DFT results

normal spinel magnesium aluminum oxide, strontium on the aluminum site; r2SCAN; r_min(Sr–O), charge state q = 0 2.25 Å; Sr displacement from the ideal lattice site, charge state 0 0.07 Å
trigonal LN, strontium on the niobium site; r2SCAN; r_min(Sr–O), charge state q = +3 2.42 Å; Sr displacement from the ideal lattice site, charge state +3 0.29 Å; r_min(Sr–O), charge state q = +1 2.31 Å; Sr displacement from the ideal lattice site, charge state +1 0.32 Å; r_min(Sr–O), charge state q = -1 2.28 Å; Sr displacement from the ideal lattice site, charge state -1 0.30 Å